formula	space group	functional	wavelength of the dip in R(λ) [nm]	reflectivity at the dip wavelength [%]
Nb2ZnIn	I4/mmm	r2SCAN	480	48
platinum digermanide	P21/c	r2SCAN	540	45
Sc6GaAs2	P-62m	r2SCAN	420	34
B2 AuCd	-	r2SCAN	690	75